According to r2SCAN+rVV10, the reaction La-O + HF → La-F + H-O of one molecule with one La-O bond in La2Hf2O7 glass (single typical site, bond length 2.58 Å, first shell of target La: 9 O, of leaving O: 2 Hf and 2 La, angles to the bond at O: 92°, 98°, 140°) (remark: this method missed its lab check on reaction energies; a learned potential made the glass; other bonds change too; the search is unsure in glasses with a metal; the molecule falls apart with no barrier; the attacked bond doesn't fully break) has a ΔE_r with respect to the isolated gas molecule and the empty glass host (exothermic if < 0) of -0.84 eV. At the HSE level, a nitrogen atom occupying an oxygen lattice site in hafnon (HfSiO4) (spin-polarized, total moment 0 μB at charge state +1 and 1 μB at charge state 0) (remark: one charge is never the lowest (negative U); the same atoms are lower as another defect; the spin is unsure; a lower electronic state was found; such values missed their lab check) shows a relaxation energy in charge state +1, from the equilibrium geometry of charge state 0 of 2.07 eV and a relaxation energy in charge state 0, from the equilibrium geometry of charge state +1 of 4.91 eV. At the PBE0-D3(BJ)//ωB97X-D3(BJ) level, the exchange reaction B(CH3)3(g) + SiCl(CH3)3(g) → BCl(CH3)2(g) + Si(CH3)4(g) (remark: not checked against measurements) shows an enthalpy barrier at 298 K with respect to the free reactants on the singlet potential energy surface of 171.8 kJ mol⁻¹. At the r2SCAN ΔSCF level, an In atom (with a share of the trapped electrons; neighbours O at 2.13, 2.14 and 2.15 Å; nearest metal Zn at 2.65 Å; 4.02 Å from the defect) at interstitial H (charge -1; as a hydroxyl; nearest metals In at 2.5 Å, In at 2.6 Å, In at 2.6 Å, In at 2.8 Å and In at 2.9 Å) in non-crystalline In-Zn oxide of metal composition In:Zn = 5:1 (remark: not checked against measurements; a learned potential made the glass; it may ionize in a larger cell; metals trap two of the electrons, and in HSE06 such forms are almost never as stable as charge +1; without the cell's charged background, about 0.2 eV higher per unit of positive charge) shows a ΔBE(In 3d) relative to the In mean in the defect-free film of -0.72 eV. At the transition-state theory on rev-vdW-DF2//r2SCAN+rVV10 level, the reaction Si2H6(g) → SiH3* + SiH3* (dissociative adsorption; SiH3 goes to the Ga atom and SiH3 to the P atom) at the two atoms of one dimer (bare Ga and bare P) on clean GaP(001)-2×4 with mixed dimers (2.36 nm² cell) (remark: r2SCAN+rVV10 missed its lab check on barriers; the path's product lies well above the lowest) shows a log10 of the barrier-crossing rate in s⁻¹ per vacant site from the gas phase at 400 °C and 1 Torr of -2.7, a log10 of the barrier-crossing rate in s⁻¹ per vacant site from the gas phase at 550 °C and 1 Torr of -1.8, a log10 of the barrier-crossing rate in s⁻¹ per vacant site from the gas phase at 700 °C and 1 Torr of -1.1, a log_10 k(400 °C) for barrier crossing by the adsorbed reactant (k in s⁻¹) of 4.9, a log_10 k(550 °C) for barrier crossing by the adsorbed reactant (k in s⁻¹) of 6.2 and a log_10 k(700 °C) for barrier crossing by the adsorbed reactant (k in s⁻¹) of 7.0. At the HSE level, a zinc atom occupying an aluminum lattice site adjacent to a nitrogen vacancy in wurtzite AlN (P6_3mc) (charge +1, spin 1/2, about Cs symmetry, nucleus: N with 4 Al at 1.85 to 1.91 Å, 1.85 Å from the atom with the most spin, mean of 2 alike) shows a ¹⁴N HFC principal value A_ii (lowest in magnitude) of 3.69 MHz, a ¹⁴N HFC principal value A_ii (second largest in magnitude) of 3.75 MHz, a ¹⁴N hyperfine A-tensor eigenvalue with the largest absolute value of 8.34 MHz and a core contribution to A_iso(¹⁴N) of -1.36 MHz. At the GGA-PBEsol level, a perovskite cell of 8 SrTiO3 units with co-substitution of 2 Sr by Ca and 2 Ti by Hf (one SQS supercell relaxed to zero stress, P1 symmetry) (remark: not checked against measurements) shows a Gamma-point frequency of the top optical branch (40-atom cell, nonanalytic term omitted) of 830 1/cm. According to r²SCAN, zinc blende ZnO with Li on 8.33% of the cation sites and Y on 8.33% of the cation sites (stress-free, one quasi-random Zn40Li4Y4O48 cell) (remark: the same calculation in HSE06 missed its lab check) has a calculated bandgap (counting any defect levels) of 1.47 eV. According to HSE06 ΔSCF on r2SCAN+rVV10 geometries, a C atom (in C9H24N3Zr; bonded to 3 H and C; one of 3 alike) of the adsorbed product of the step O-H* + Zr(NEtMe)4 → O-Zr(NEtMe)3* + HNEtMe on a-Ta2O5 with OH coverage of 4.7 nm⁻² (adsorbate coverage of 0.79 per nm²) (remark: its lab check passed, but had no case like this; one small patch, and a learned potential made the glass; the surface is metastable, as it has a lower form; the product may have lower forms) has a C 1s binding energy (referenced to the vacuum level of the adsorbate-free surface, calibrated to one measured line) of 289.41 eV. According to TASK, H_i near the o-HfO2(100)/a-Al2O3 interface (depth of 0.2 Å in amorphous Al2O3 from interface 1, 1 O neighbor(s) in charge state +1, 2 Al neighbor(s) in charge state -1) (remark: one site in one model; a metastable level in HSE06; the H stays a proton, with its electrons on the stack's own atoms; the same calculation in HSE06 missed its lab check) has a thermodynamic transition level (+1/0) with respect to the valence band maximum of orthorhombic HfO2 of 5.11 eV. According to rev-vdW-DF2, the band of the torsion of CH3 bonded to three Ru (one mode per cell) at the reacting site after the step NMe2* → NMe* + CH3* (earlier: NMe2 is adsorbed alone) on clean (0001) surface of ruthenium (1.0 nm² surface cell) (remark: not checked against measurements; the product may have lower forms) has an out-of-plane IR intensity per cell of 0.0 km/mol. At the r2SCAN+rVV10 level, Ni_3 on TiN(111):F, with F in all sites of the next N layer (most stable 3D or vertical isomer) (remark: an idealized termination) shows a min. d(Ni–Ni), intracluster of 2.19 angstrom, a distance to the nearest surface F atom of 2.00 angstrom, a sum of the Bader charges of the cluster atoms of 0.58 e, a m_s of the cluster (Hirshfeld, net) of 2.7 Bohr magnetons and a cluster–support adhesion energy, E_adh (gas-phase cluster fixed in the adsorbed geometry as reference, positive for binding) of 1.17 eV. According to PBEsol on r2SCAN geometries, Mg migration by the vacancy mechanism in NbAl3 (I4/mmm) (on Al's site, paired with a vacancy of Al) (remark: the same calculation in r2SCAN missed its lab check) has an activation energy of diffusion at a fixed vacancy concentration of 1.01 eV. At the HSE level, Zn on Si's site next to interstitial Fe in diamond cubic Si (Fd-3m) (in its lowest form at each charge) shows a formation energy relative to the unstrained crystal at -1.5% hydrostatic volume strain, charge -1, Fermi energy at the valence band edge of 57 meV, a formation energy relative to the unstrained crystal at +1.5% hydrostatic volume strain, charge -1, Fermi energy at the valence band edge of -58 meV, a formation energy relative to the unstrained crystal at -2% biaxial strain in the (001) plane, most stable orientation, defect charge -1, Fermi energy at the valence band edge of -9 meV, a formation energy relative to the unstrained crystal at +2% biaxial strain in the (001) plane, most stable orientation, defect charge -1, Fermi energy at the valence band edge of -274 meV, a strain-induced shift in formation energy for the lowest-energy defect orientation, uniaxial stress along [110], -1% strain, q = -1, E_F = E_VBM of -62 meV and a strain-induced shift in formation energy for the lowest-energy defect orientation, uniaxial stress along [110], +1% strain, q = -1, E_F = E_VBM of -72 meV. According to RPBE + harmonic transition-state theory on rescaled rev-vdW-DF2 geometries and vibrations, inward diffusion of H at the Mo/Si-terminated tetragonal MoSi2(110) surface (1.9 H atoms/nm², from its most stable site up to 2.15 Å deep to that 2.15 to 4.3 Å deep, no tunneling) (remark: not checked against measurements) has a decimal logarithm of the rate constant k in reciprocal seconds at 200 °C of 6.7, a decimal logarithm of the rate constant k in reciprocal seconds at 300 °C of 7.8 and a decimal logarithm of the rate constant k in reciprocal seconds at 400 °C of 8.6. According to r2SCAN+rVV10, a gain peak (mostly the O-H stretch of hydrogen-bonded OH bonded to Si; the lower in wavenumber of 2 such) in the infrared difference spectrum (after less before, reacting groups only, field normal to the surface, 20 cm-1 line width) of the step O-SiMe3* + ZrCp(NMe2)3 → O-Zr(C5H5)(NMe2)2* + SiMe3(NMe2) (earlier: SiMe3(NMe2) binds at O-H and loses NMe2 as HNMe2) on low-cristobalite SiO2(101) (single-silanol coverage: 4.9 nm⁻²) (1.6 nm² surface cell) (remark: not checked against measurements; the product may have lower forms) has an IR band strength gained per cell, quoted for a single line with the same peak height of 880 km/mol. According to r2SCAN on HSE06 geometries, a hafnium atom occupying an aluminum lattice site adjacent to an aluminum vacancy in alpha-Al2O3 (defect charge -3, electron spin 1/2, point symmetry ~C1) has a summed spin population Σρ(Al) of 0.04 electrons, a summed spin population Σρ(Hf) of 0.67 electrons and a summed spin population Σρ(O) of 0.29 electrons. At the HSE level, gallium vacancy near the heterointerface of pseudomorphic Al0.5Ga0.5N grown on GaN(0001) (1.0 Å inside Al0.5Ga0.5N, measured from interface 2 with the N-polar (000-1) face of GaN, bonded to 4 N) (remark: one site in one model; a metastable level; the defect moves or rebonds away from this site; this method missed its lab check) shows a (+3/+2) charge transition level above the VBM of GaN of 0.94 eV, an E_c − E(+3/+2), GaN of 2.27 eV, a (+3/+2) charge transition level above the VBM of Al0.5Ga0.5N of 1.31 eV and an E_c − E(+3/+2), Al0.5Ga0.5N of 2.84 eV. At the r²SCAN level, a Zn atom (bonded to 4 O at 1.92 to 2.07 Å) in In-Ga-Zn oxide (amorphous, 1:4:1 metal atomic ratio) (pristine, quenched model 6) (remark: such values missed their lab check; a learned potential made the glass) shows a zinc-67 quadrupolar coupling C_Q of -20.7 MHz and an EFG asymmetry parameter η of 0.80. According to r2SCAN with a full core hole, an O atom (neighbours Zn at 2.00 Å (which has 4 O), Zn at 2.01 Å (4 O), Zn at 2.06 Å (4 O), In at 2.06 Å (4 O); 2.26 Å from the defect) at an O vacancy (charge +2; the missing O was bonded to 2 In and 2 Zn; nearest metals Zn at 2.2 Å, In at 2.5 Å, In at 2.6 Å, Zn at 2.7 Å and Zn at 3.1 Å) in non-crystalline In-Zn oxide of metal composition In:Zn = 1:2 (remark: such values missed their lab check; a learned potential made the glass) has a defect-induced shift of the same atom's O K-edge onset of -0.53 eV and a shift in the center of gravity of the O K-edge absorption relative to the same atom without the defect of -0.33 eV. According to a collision-limit estimate on PBE0-D3(BJ), the gas-phase reaction Ru(vtms)(CO)4 → Ru(CO)4 + SiMe3(vinyl) (vtms: vinyltrimethylsilane) (remark: not checked against measurements) has a log10 of the upper-bound first-order rate constant (s⁻¹) in the high-pressure limit at 200 °C of 6.3 and a log10 of the upper-bound first-order rate constant (s⁻¹) in the high-pressure limit at 300 °C of 8.7. According to PBE0-D3(BJ) on r2SCAN+rVV10 geometries, the reaction Si-O + H2S → Si-SH + H-O of one molecule with one Si-O bond in La2Si2O7 glass (attack at the Si of one SiO4 unit, 1.66 Å bond taken as typical, leaving O shared by 2 Si with a bridging angle of 118°) (remark: a learned potential made the glass) has a calculated Γ-point band gap of the cell before the molecule is introduced of 6.96 eV, a calculated reactant-state energy gap of the cell at the Gamma point (molecule alongside) of 6.79 eV and a calculated E_g(Γ) of the product cell of 6.77 eV. At the harmonic transition-state theory on optB88-vdW//rev-vdW-DF2 level, SiH3Cl* dissociation to SiH3* + Cl* on the Ni/Si termination of NiSi(111), EtCp-precovered at 1.9 nm⁻² (supercell area of 1.54 nm²) (remark: the same calculation in rev-vdW-DF2 missed its lab check on clean surfaces' barriers) shows a base-10 logarithm of the per-site reverse rate constant in s⁻¹ at 300 °C and unit coverages of -1.7 and a log10(s_r) at 300 °C, with s_r the reactive sticking coefficient without blocking by the layer of -1.5. At the LAK on r2SCAN geometries level, an In atom (bonded to 6 O; 3.39 Å from the defect) at interstitial H (charge +1; as a hydroxyl; nearest metals Ga at 2.3 Å, In at 2.6 Å, In at 2.8 Å, Ga at 3.1 Å and In at 3.2 Å) in amorphous In-Ga-Zn oxide (In:Ga:Zn = 2:1:1) (remark: such values missed their lab check, which had only other elements; a learned potential made the glass; includes a lasting rearrangement of the glass) shows a C_Q(¹¹⁵In) of -247 MHz.